non-crystalline Ga$_{2}$O$_{3}$, O atom (neighbours Ga at 1.83 Å (which has 4 O), Ga at 1.87 Å (4 O), Ga at 1.91 Å (5 O); 3.2 Å from the defect) at an O vacancy (charge +2; the missing O was bonded to 3 Ga; nearest metals Ga at 1.8 Å, Ga at 2.1 Å, Ga at 2.4 Å, Ga at 2.8 Å and Ga at 3.3 Å) by r2SCAN ΔSCF (remark: not checked against measurements; a learned potential made the glass; the structure isn't a minimum in HSE06; includes a lasting rearrangement of the glass; without the cell's charged background, about 0.2 eV higher per unit of positive charge) => core-level O 1s binding-energy shift (relative to its element's mean in the defect-free film) 0.62 eV
hydroxylated hexagonal La$_{2}$O$_{3}$(0001) (10.0 OH/nm²), surface O atom (bonded to 2 La, and to Si of the adsorbate; 0.1 Å above the adsorbate-free surface's top heavy atom) beside reacted SiCl4 (split into Cl3Si (on O) and Cl (on La)), adsorbate coverage of 0.83 per nm² by HSE06 ΔSCF on r2SCAN+rVV10 geometries (remark: its lab check passed, but had no case like this; one of several forms of this termination; the surface is metastable, as it has a lower form; the substrate's O line converged slowly; other products may be lower; a little less sure, as it converged slowly) => core-level O 1s binding-energy shift (relative to the substrate's own line) 2.20 eV
HfO$_{2}$/SiO$_{2}$/Si$_{0.75}$Ge$_{0.25}$(001) (channel strained to Si), O atom (bonded to 2 Si at 1.64 to 1.65 Å with an angle of 137°; 2.6 Å from the defect's centre; 0.2 Å into the Si0.75Ge0.25 from the Si0.75Ge0.25/SiO2 interface at the channel's lower face) at interstitial H (charge +1; 1.4 Å into the amorphous SiO2 from the Si0.75Ge0.25/SiO2 interface at the channel's lower face) in a stack by PBEsol ΔSCF on HSE06 geometries (remark: atoms' shifts narrowly missed their lab check; one small model of the interface; the alloy is an ordered stand-in; not converged with the cell's size) => core-level O 1s binding-energy shift (relative to the same atom without the defect) 0.06 eV, initial-state part of the O 1s shift (relative to the same atom without the defect) 0.34 eV, final-state (screening) part of the O 1s shift (relative to the same atom without the defect) -0.28 eV
SiO$_{2}$ on (110) silicon, O atom (bonded to 2 Si at 1.61 to 1.65 Å with an angle of 145°; 4.0 Å from the defect's centre; 0.4 Å into the amorphous SiO2 from the interface) at interstitial O (charge 0; 2.0 Å into the Si from the interface) in a stack by r2SCAN ΔSCF on HSE06 geometries (remark: atoms' shifts narrowly missed their lab check; one small model of the interface) => core-level O 1s binding-energy shift (relative to the mean line inside the amorphous SiO2 without the defect) -0.92 eV
amorphous In-Ga-Zn-O (In:Ga:Zn = 1:2:1), O atom (neighbours Ga at 1.80 Å (which has 4 O), Zn at 1.96 Å (4 O), In at 2.13 Å (5 O); 3.04 Å from the defect) at interstitial H (charge -1; as H on metal; nearest metals In at 1.7 Å, Ga at 2.5 Å, Ga at 3.1 Å, Ga at 3.1 Å and In at 3.2 Å) by r2SCAN ΔSCF (remark: not checked against measurements; a learned potential made the glass; usually not the lowest form at this charge; without the cell's charged background, about 0.2 eV higher per unit of positive charge) => core-level O 1s binding-energy shift (relative to its element's mean in the defect-free film) -0.34 eV
α-cristobalite SiO$_{2}$(101) slab with single (Q3) silanols at a coverage of 4.9 nm⁻², O atom (in Cl2H2O2W; bonded to H and W; accepting an H bond from O; one of 2 alike) of the adsorbed product of the step O-WCl3(OH)* + H2O → O-WCl2(OH)2* + HCl (earlier: WCl5 binds at O-H and loses Cl as HCl, then H2O replaces the grafted group's Cl with OH, releasing HCl), adsorbate coverage of 0.61 per nm² by r2SCAN ΔSCF on r2SCAN+rVV10 geometries (remark: not checked against measurements; the product may have lower forms) => core-level O 1s binding-energy shift (relative to O bonded to 2 H in gaseous H2O) -2.02 eV, initial-state part of the O 1s shift (relative to O bonded to 2 H in gaseous H2O) 1.00 eV, final-state (screening) part of the O 1s shift (relative to O bonded to 2 H in gaseous H2O) -3.02 eV
layer of (100)-oriented o-Hf$_{0.5}$Zr$_{0.5}$O$_{2}$ with an amorphous SiO$_{2}$ underlayer, O atom (bonded to 2 Hf at 2.12 to 2.20 Å and 2 Zr at 2.15 to 2.21 Å; 2.4 Å from the defect's centre; 5.2 Å into the orthorhombic Hf0.5Zr0.5O2 from the interface) at an O vacancy (charge -2; 5.9 Å into the orthorhombic Hf0.5Zr0.5O2 from the interface) in a stack by HSE06 ΔSCF (remark: atoms' shifts narrowly missed their lab check; one small model of the interface; the alloy is an ordered stand-in) => core-level O 1s binding-energy shift (relative to the mean line inside the orthorhombic Hf0.5Zr0.5O2 without the defect) -0.05 eV
amorphous In-Ga-Zn-O (In:Ga:Zn = 1:3:6), O atom (neighbours Ga at 1.94 Å (which has 4 O), Zn at 2.00 Å (4 O), Zn at 2.05 Å (3 O), Zn at 2.10 Å (3 O); 2.64 Å from the defect) at interstitial H (charge -1; as H on metal; nearest metals Zn at 1.6 Å, Zn at 1.7 Å, Zn at 2.9 Å, Zn at 3.1 Å and Zn at 3.2 Å) by HSE06 ΔSCF on r2SCAN geometries (remark: not checked against measurements; a learned potential made the glass; usually not the lowest form at this charge; includes a lasting rearrangement of the glass; without the cell's charged background, about 0.2 eV higher per unit of positive charge) => core-level O 1s binding-energy shift (relative to its element's mean in the defect-free film) 0.11 eV
HfSiO4 (space group I41/amd), La on Hf's site next to interstitial H, charge 0, atom: O with 1 H at 1.00 Å, 1 Si at 1.70 Å, 1 Hf at 2.35 Å and 1 La at 2.58 Å, 1.0 Å from the defect by PBEsol ΔSCF on r2SCAN geometries (remark: such values missed their lab check) => core-level O 1s binding-energy shift (relative to the perfect crystal) 2.15 eV
a-HfO$_{2}$/a-Al$_{2}$O$_{3}$ stack, O atom (bonded to 2 Al at 1.77 to 1.78 Å and 1 Hf at 2.04 Å; 3.7 Å from the defect's centre; 1.0 Å into the amorphous Al2O3 from the interface) at interstitial H (charge +1; 0.7 Å into the amorphous HfO2 from the interface) in a stack by HSE06 ΔSCF (remark: atoms' shifts narrowly missed their lab check; one small model of the interface; includes a wider rearrangement of the stack) => core-level O 1s binding-energy shift (relative to the mean line inside the amorphous Al2O3 without the defect) 0.81 eV
amorphous In-Ga-Zn-O (In:Ga:Zn = 4:1:1), O atom (neighbours Ga at 1.83 Å (which has 4 O), In at 2.06 Å (5 O), In at 2.11 Å (5 O); 2.66 Å from the defect) at an O vacancy (charge +2; the missing O was bonded to 2 In and 1 Ga; nearest metals In at 2.3 Å, Ga at 2.6 Å, In at 2.8 Å, Zn at 3.0 Å and In at 3.8 Å) by LAK ΔSCF on r2SCAN geometries (remark: not checked against measurements; a learned potential made the glass; without the cell's charged background, about 0.2 eV higher per unit of positive charge) => core-level O 1s binding-energy shift (relative to its element's mean in the defect-free film) 0.25 eV
amorphous Ga-Zn oxide (Ga:Zn = 1:1), O atom (neighbours Ga at 1.83 Å (which has 4 O), Ga at 1.84 Å (4 O), Zn at 2.08 Å (4 O); 2.72 Å from the defect) at interstitial H (charge -1; as H on metal; nearest metals Zn at 1.7 Å, Zn at 1.8 Å, Ga at 3.0 Å, Ga at 3.1 Å and Ga at 3.1 Å) by HSE06 ΔSCF on r2SCAN geometries (remark: not checked against measurements; a learned potential made the glass; usually not the lowest form at this charge; without the cell's charged background, about 0.2 eV higher per unit of positive charge) => core-level O 1s binding-energy shift (relative to its element's mean in the defect-free film) -0.62 eV
Al2O3 on 4H-SiC(0001), O atom (bonded to 3 Al at 1.76 to 1.94 Å; 5.4 Å from the defect's centre; 2.9 Å into the amorphous Al2O3 from the interface at the Si face (0001) of 4H-SiC) at interstitial H (charge +1; 4.0 Å into the amorphous Al2O3 from the interface at the Si face (0001) of 4H-SiC) in a stack by PBEsol ΔSCF on HSE06 geometries (remark: atoms' shifts narrowly missed their lab check; one small model of the interface) => core-level O 1s binding-energy shift (relative to the same atom without the defect) 0.29 eV, initial-state part of the O 1s shift (relative to the same atom without the defect) 0.30 eV, final-state (screening) part of the O 1s shift (relative to the same atom without the defect) -0.01 eV
clean cubic TaN(100) in a distorted geometry, O atom (bonded to C and Si, and to Ta of the surface; O-C 1.44 Å, O-Si 1.70 Å, O-surface Ta 2.23 Å) of intact adsorbed Si(OEt)4, adsorbate coverage of 0.65 per nm² by PBEsol ΔSCF on r2SCAN+rVV10 geometries (remark: not checked against measurements; the thin slab distorts; the surface is metastable, as it has a lower form; the slab is probably too thin, so it may be 0.4 eV off; the hole is probably overscreened in this small cell) => core-level O 1s binding-energy shift (relative to O bonded to C and Si in gaseous Si(OEt)4, after adding the adsorbate-free surface's work function) -0.27 eV
cubic aluminum arsenide, Be at the Al position complexed with O at the As position, charge 0, atom: O with 3 Al at 1.92 Å, part of the defect by r2SCAN ΔSCF (remark: such values missed their lab check; one k-point can split like atoms by about 0.3 eV) => core-level O 1s binding-energy shift (relative to O on As's site at charge +1) -0.27 eV, initial-state part of the O 1s shift (relative to O on As's site at charge +1) -0.34 eV, final-state (screening) part of the O 1s shift (relative to O on As's site at charge +1) 0.07 eV
adsorbate-free Co (0001) facet, O atom (in CO; bonded to C) of reacted COS (split into CO (on Co) and S (on Co)), adsorbate coverage of 1.19 per nm² by PBEsol ΔSCF on r2SCAN+rVV10 geometries (remark: not checked against measurements; other products may be lower) => core-level O 1s binding-energy shift (relative to O bonded to C in gaseous COS, after adding the adsorbate-free surface's work function) -4.53 eV
amorphous In-Zn mixed oxide with a molar In-to-Zn ratio of 1:2, O atom (neighbours Zn at 1.91 Å (which has 4 O), Zn at 1.92 Å (4 O), Zn at 1.92 Å (4 O), Zn at 2.10 Å (4 O); 2.66 Å from the defect) at an O vacancy with one H 2.9 Å away (charge -1; as H on metal; the missing O was bonded to 4 Zn; the metals nearest to the vacant site are Zn at 1.5 Å, Zn at 1.6 Å, Zn at 1.8 Å, Zn at 2.3 Å and Zn at 3.2 Å) by LAK ΔSCF on r2SCAN geometries (remark: not checked against measurements; a learned potential made the glass; it may ionize in a larger cell; metals trap two of the electrons, and in HSE06 such forms are almost never as stable as charge +1; without the cell's charged background, about 0.2 eV higher per unit of positive charge) => core-level O 1s binding-energy shift (relative to its element's mean in the defect-free film) -0.33 eV
antiferrodistortive STO, Al at the Ti position complexed with a H interstitial defect, charge 0, atom: O with 1 H at 0.97 Å, 1 Al at 1.95 Å, 1 Ti at 2.23 Å and 4 Sr at 2.65 to 3.00 Å, 1.0 Å from the defect by PBEsol ΔSCF on r2SCAN geometries (remark: such values missed their lab check) => core-level O 1s binding-energy shift (relative to the same site in the perfect crystal) 2.04 eV, core-level O 1s binding-energy shift (relative to the mean over O's sites in the perfect crystal) 2.05 eV
a-HfO$_{2}$/a-InGaZn$_{4}$O$_{7}$ stack, O atom (bonded to 1 O at 1.44 Å, 1 In at 2.13 Å and 1 Hf at 2.34 Å; bonded to the added In; 1.3 Å into the amorphous HfO2 from the interface) at In on Hf's site (charge +1; 0.6 Å into the amorphous HfO2 from the interface) in a stack by PBEsol ΔSCF on HSE06 geometries (remark: atoms' shifts narrowly missed their lab check; one small model of the interface; includes a wider rearrangement of the stack) => core-level O 1s binding-energy shift (relative to the same atom without the defect) 2.71 eV, initial-state part of the O 1s shift (relative to the same atom without the defect) 2.72 eV, final-state (screening) part of the O 1s shift (relative to the same atom without the defect) -0.01 eV
hydroxylated α-Al2O3(0001), with 15.3 bridging OH per nm², O atom (in a molecule with no bond to the surface; bonded to H and O; accepting an H bond from O) of intact adsorbed H2O2, coverage 0.73 per nm² by r2SCAN ΔSCF on r2SCAN+rVV10 geometries (remark: not checked against measurements; less sure, as electrons probably drifted into a level that the hole pulls down) => core-level O 1s binding-energy shift (relative to O bonded to H and O in gaseous H2O2) -1.81 eV, final-state (screening) part of the O 1s shift (relative to O bonded to H and O in gaseous H2O2) -1.52 eV
(111) face of TiN with NH filling all positions of the missing next nitrogen layer, O atom (bonded to O, and to Ti of the surface; one of 2 alike) of intact adsorbed O3, adsorbate coverage of 1.08 per nm² by RPBE ΔSCF on r2SCAN+rVV10 geometries (remark: not checked against measurements; an idealized termination; at best metastable, as a reacted form is lower; a bond of the surface opens) => core-level O 1s binding-energy shift (relative to O bonded to O in gaseous O3, after adding the adsorbate-free surface's work function) -8.08 eV
4H-SiC (space group P63mc), O on C's site next to interstitial H, 4H polytype, charge -1, on the C site with 4 Si at 1.89 Å, atom: O with 2 Si at 1.63 to 1.70 Å, part of the defect by PBEsol ΔSCF on r2SCAN geometries (remark: such values missed their lab check) => core-level O 1s binding-energy shift (relative to O on C's site at charge +2) -3.33 eV
HfO2/SiO2 on Si(001), O atom (bonded to 2 Si at 1.60 to 1.61 Å with an angle of 135°; 4.0 Å from the defect's centre; 2.3 Å into the amorphous SiO2 from the SiO2/HfO2 interface nearest the channel's lower face) at an O vacancy (charge 0; 2.5 Å into the amorphous SiO2 from the Si/SiO2 interface at the channel's lower face) in a stack by HSE06 ΔSCF (remark: atoms' shifts narrowly missed their lab check; one small model of the interface; atoms move off their sites) => core-level O 1s binding-energy shift (relative to the mean line inside the amorphous SiO2 on the channel's upper face without the defect) 0.17 eV
Al$_{2}$O$_{3}$-on-Al$_{0.25}$Ga$_{0.75}$N heterostructure with (0001) substrate orientation, O atom (bonded to 3 Al at 1.78 to 1.90 Å; 2.3 Å from the defect's centre; 3.3 Å into the amorphous Al2O3 from the interface at the N face (000-1) of Al0.25Ga0.75N) at an O vacancy (charge 0; 1.7 Å into the amorphous Al2O3 from the interface at the N face (000-1) of Al0.25Ga0.75N) in a stack by PBEsol ΔSCF on HSE06 geometries (remark: atoms' shifts narrowly missed their lab check; one small model of the interface; the glass has partly ordered; atoms move off their sites; a bond of the stack has broken) => core-level O 1s binding-energy shift (relative to the same atom without the defect) 0.50 eV, initial-state part of the O 1s shift (relative to the same atom without the defect) 0.75 eV, final-state (screening) part of the O 1s shift (relative to the same atom without the defect) -0.25 eV